r2SCAN-D4/SMD//B3LYP-D4 with no outer waters predicts that [CeCl(H₂O)₇]³⁺(aq) + Cl⁻(aq) ⇌ [CeCl₂(H₂O)₆]²⁺(aq) + H₂O (remark: the same calculation in ωB97M-V/SMD missed its lab check; the method's mean absolute error on like measurements is 8.8 log units) has a log10 of the binding constant at 25 °C of 11.9.
PBE0-D3(BJ)/SMD//B3LYP-D4 with 12 explicit outer waters predicts that the aqueous equilibrium [CrCl(H2O)5]²⁺ + Cl⁻ ⇌ [CrCl2(H2O)4]⁺ + H2O (remark: the same calculation in ωB97M-V/SMD missed its lab check; the method's mean absolute error on like measurements is 2.2 log units) has a log10 of the binding constant at 25 °C of -0.9.
ωB97M-V/C-PCM//B3LYP-D4 with no outer waters predicts that the complexation equilibrium [Mg(H₂O)₆]²⁺ + C₂H₆O₇P₂²⁻ ⇌ [Mg(C₂H₆O₇P₂)(H₂O)₄] + 2 H₂O in water (ligand, in any protonation state: 1-hydroxyethane-1,1-diphosphonate) (remark: the same calculation in ωB97M-V/SMD missed its lab check) has a log10 of the binding constant at 25 °C of 19.0.
PBE0-D3(BJ)/SMD//B3LYP-D4 with no outer waters predicts that the aqueous equilibrium [In(H2O)6]³⁺ + C2H3N ⇌ [In(C2H3N)(H2O)5]³⁺ + H2O (ligand, in any protonation state: acetonitrile) (remark: the same calculation in ωB97M-V/SMD missed its lab check; the method's mean absolute error on like measurements is 8.8 log units) has a log10 of the binding constant at 25 °C of -0.8.
r2SCAN-D4/SMD//B3LYP-D4 with no outer waters predicts that the displacement of 3 H₂O from [CuF₂(H₂O)₄] by F⁻ to yield [CuF₃(H₂O)]⁻ in water (remark: the same calculation in ωB97M-V/SMD missed its lab check; the method's mean absolute error on like measurements is 8.8 log units) has a log10 of the binding constant at 25 °C of 12.1.
r2SCAN-D4/SMD//B3LYP-D4 with 12 explicit outer waters predicts that the aqueous equilibrium [Pb(H2O)6]²⁺ + C3H3N2⁻ ⇌ [Pb(C3H4N2)(OH)(H2O)2]⁺ + 3 H2O (ligand, in any protonation state: pyrazole) (remark: the same calculation in ωB97M-V/SMD missed its lab check; the method's mean absolute error on like measurements is 1.9 log units) has a log10 of the binding constant at 25 °C of 7.4.
r2SCAN-D4/SMD//B3LYP-D4 with no outer waters gives [Sc(H₂O)₇]³⁺(aq) + C₂H₄NO₂⁻(aq) ⇌ [Sc(C₂H₅NO₂)(OH)(H₂O)₄]²⁺(aq) + 2 H₂O (ligand, in any protonation state: glycinate) (remark: the same calculation in ωB97M-V/SMD missed its lab check; the method's mean absolute error on like measurements is 8.8 log units) a log10 of the binding constant at 25 °C of 19.2.
PBE0-D3(BJ)/SMD//B3LYP-D4 with 12 explicit outer waters predicts that the stepwise complex formation [SnCl₅(H₂O)]⁻ + Cl⁻ ⇌ [SnCl₆]²⁻ + H₂O in water (remark: the same calculation in ωB97M-V/SMD missed its lab check; the method's mean absolute error on like measurements is 2.2 log units) has a log10 of the binding constant at 25 °C of -2.9.
ωB97M-V/C-PCM//B3LYP-D4 with no outer waters gives the reaction [Au(H₂O)₂]⁺ + C₂H₃O₂⁻ ⇌ [Au(C₂H₃O₂)(H₂O)] + H₂O in water (ligand, in any protonation state: acetate) (remark: the same calculation in ωB97M-V/SMD missed its lab check) a log10 of the binding constant at 25 °C of 14.4.
PBE0-D3(BJ)/SMD//B3LYP-D4 with 12 explicit outer waters gives the reaction of [Co(C₃H₄N₂)(H₂O)₅]²⁺ with C₃H₄N₂ in water to give [Co(C₃H₄N₂)₂(H₂O)₄]²⁺ and H₂O (ligand, in any protonation state: imidazole) (remark: the same calculation in ωB97M-V/SMD missed its lab check; the method's mean absolute error on like measurements is 2.2 log units) a log10 of the binding constant at 25 °C of 1.9.
r2SCAN-D4/SMD//B3LYP-D4 with 12 explicit outer waters predicts that the aqueous equilibrium [InF(H2O)5]²⁺ + F⁻ ⇌ [InF2(H2O)4]⁺ + H2O (remark: the same calculation in ωB97M-V/SMD missed its lab check; the method's mean absolute error on like measurements is 1.9 log units) has a log10 of the binding constant at 25 °C of 4.3.
PBE0-D3(BJ)/SMD//B3LYP-D4 with 12 explicit outer waters gives the aqueous-phase ligand exchange equilibrium [Ga(NH₃)(H₂O)₅]³⁺ + NH₃ ⇄ [Ga(NH₃)₂(H₂O)₄]³⁺ + H₂O (remark: the same calculation in ωB97M-V/SMD missed its lab check; the method's mean absolute error on like measurements is 2.2 log units) a log10 of the binding constant at 25 °C of 4.6.